Simulation summary

Compound & Symmetry & Functional & Remark & Energy of formation [eV/atom] \\
\hline
HgMg2SSeTe & #8 & r2SCAN+D3(BJ) & doubtful: it includes the strain energy of another functional's geometry & -1.0 \\